First-principles data

Within HSE06 hybrid DFT, the point defect Fe_Si in 3C-silicon carbide (3C polytype, charge 0, spin 2, about C3v symmetry, nucleus: C with 4 Si at 1.88 to 1.89 Å, 4.76 Å from the atom with the most spin, mean of 6 alike) (remark: may be spin-contaminated) is found to have a principal ¹³C hyperfine value (smallest in size) of 2.04 MHz, a principal ¹³C hyperfine value (middle in size) of 2.08 MHz, a principal ¹³C hyperfine value (largest in size) of 3.65 MHz and a core-polarization part of the isotropic ¹³C hyperfine coupling of -0.35 MHz.

Within HSE06 hybrid DFT, the (Be_C + Be_C) complex in C (carbon) [Fd-3m, no. 227] (charge 0, spin 1, about C3v symmetry, nucleus: C with 4 C at 1.51 to 1.55 Å, 1.51 Å from the atom with the most spin, mean of 3 alike) is found to have a principal ¹³C hyperfine value (smallest in size) of -4.26 MHz, a principal ¹³C hyperfine value (middle in size) of -6.36 MHz, a principal ¹³C hyperfine value (largest in size) of -6.57 MHz and a core-polarization part of the isotropic ¹³C hyperfine coupling of 0.15 MHz.